Hf3SnSe7Te (P3m1), +2.4% biaxial strain in the (0001) plane, other dimensions held
functional: HSE06 hybrid DFT
calculated band gap E_g: 0.00 eV

AgFeIr2 (Fm-3m, #225)
functional: DFT-LDA
calculated band gap E_g: 0.00 eV